First-principles data

PET-OMAD-S (machine-learned potential) gives GeSbTa (P4/nmm, no. 129) a bulk elastic modulus of 132 GPa.
DFT (r2SCAN) predicts that AgAu4Cu3Sn4 (C2/m, no. 12) has a length of lattice vector a of 5.827 Å, a lattice parameter b of 13.04 Å, a c lattice constant of 5.910 Å, a density of 11.55 g cm⁻³, an average nearest-neighbor distance ⟨d_NN⟩ of 2.701 Å and a ∠(a, c) of the conventional cell of 91.11 degrees.
SCAN predicts that PbS2Zn (P4/mmm, no. 123) has an average DOS within approximately ±0.4 eV of the Fermi level of 0.175 states/eV per atom.
DFT (r2SCAN) predicts that P substituting for Ge (site 2 of 5) in Ge7C (Pmm2) (3.57% P) has an average DOS within approximately ±0.4 eV of the Fermi level of 0.101 states/eV per atom.
DFT (r2SCAN) predicts that a (010) slab of Ag2O2Pd (Immm, no. 71) (9.0 Å film) has an average nearest-neighbor distance ⟨d_NN⟩ of 2.140 Å, an extent of the slab's atomic coordinates along the surface normal of 6.854 Å and a shortest interatomic distance d_min of 2.037 Å.
DFT (PBEsol) gives Ge at the Zn position (Ge_Zn) in copper zinc tin sulphide (Cu2ZnSnS4) (I-42m, no. 121) (1 in 4) an energy of substitution of 2.01 eV.
MACE-MPA-0 (machine-learned potential) predicts that Se at the Te position (Se_Te) in ordered SnS0.5Te0.5 (Pmc21, no. 26) (1 in 8) (remark: doubtful: it relaxed to a cell whose proportions differ from the given one's by over 8%) has an energy of substitution of -0.40 eV.
hybrid DFT (HSE06) gives Mg2Si (P4/nmm) (remark: doubtful) an average DOS within approximately ±0.4 eV of the Fermi level of 0.183 states/eV per atom.
DFT (LDA) predicts that a (10-10) slab of CuInY (P-62m, no. 189) (19.3 Å film) has a computed electronic band gap of 0.00 eV.
DFT (r2SCAN) predicts that GePdTi (P-6m2, no. 187) has a length of lattice vector a of 4.283 Å, a c lattice constant of 2.903 Å, a density of 8.171 g cm⁻³, an average nearest-neighbor distance ⟨d_NN⟩ of 2.604 Å and a shortest interatomic distance d_min of 2.473 Å.
r2SCAN+D3(BJ) predicts that a neutral C vacancy (site 3 of 4) in SnSi7C8 (C2) (48-atom cell, from the pure elements) (remark: doubtful: the run may have ended in a false, metastable or unconverged electronic or spin state) has a defect formation energy of 5.00 eV.
r2SCAN+SOC gives a neutral Au vacancy (next to 10 Au and 2 Pt) in PtAu7 (Fm-3m) (32-atom cell) an average DOS within approximately ±0.4 eV of the Fermi level of 0.306 states/eV per atom.
SevenNet-0 (machine-learned potential) gives a neutral O vacancy (site 2 of 5) in Sc2HfSiO7 (Cm) (44-atom cell, from the pure elements) a defect formation energy of 6.84 eV.
r2SCAN-L gives Ni substituting for Si (site 2 of 3) in SrSi6 (Cmcm) (1 in 36) (remark: doubtful: it includes the strain energy of another functional's geometry) an energy of substitution of -1.51 eV.
DFT (r2SCAN) gives TiPtPdAu (I-4m2) an average DOS within approximately ±0.2 eV of the Fermi level of 0.373 states/eV per atom and an average band velocity magnitude at E_F of 5.003 10⁵ m/s.
hybrid DFT (HSE06) predicts that a neutral vacant S site (Va_S) (site 1 of 3) in Ge8S3Se4Te (Cm, no. 8) (48-atom cell) has a computed energy of the lowest unoccupied state relative to the highest occupied state of 0.000 eV.
DFT (r2SCAN) predicts that MoNbS3Se (Pm, no. 6) has an average DOS within approximately ±0.2 eV of the Fermi level of 0.523 states/eV per atom.
hybrid DFT (HSE06) predicts that the (111) surface of Cs2NpBr6 (Fm-3m) (6.3 Å film) has an electron affinity χ of 3.80 eV.
hybrid DFT (HSE06) gives a neutral vacant S site (Va_S) (site 1 of 5) in Hg2S5Se3Zn6 (R3m, no. 160) (48-atom cell) a computed largest E_g near the Fermi energy of 0.792 eV and a computed energy of the lowest unoccupied state relative to the highest occupied state of 0.792 eV.
TPSS predicts that AlIn2PtSn2Sr3 (Amm2, no. 38) has an average DOS within approximately ±0.4 eV of the Fermi level of 0.450 states/eV per atom.
r2SCAN+rVV10 predicts that a (11-20) slab of AgAu (P-6m2, no. 187) (5.7 Å film) (remark: doubtful: it includes the strain energy of another functional's geometry) has a surface energy σ of 1.31 J m⁻².
DFT (LDA) gives Bi at the Sc position (Bi_Sc) (site 2 of 2) in S4Sc3 (Cmmm, no. 65) (1 in 12) an average DOS within approximately ±0.4 eV of the Fermi level of 0.329 states/eV per atom.
DFT (PBEsol) predicts that Mg8TaNb3O18 (P3) (remark: doubtful) has a directional harmonic mean hole mass ⟨1/m_h*⟩⁻¹ of 2.990 m_0.
HSE03 gives a (11-20) slab of CrHfN3Ti (P3m1, no. 156) (6.1 Å film) (remark: not the ground state) a computed electronic band gap of 0.00 eV.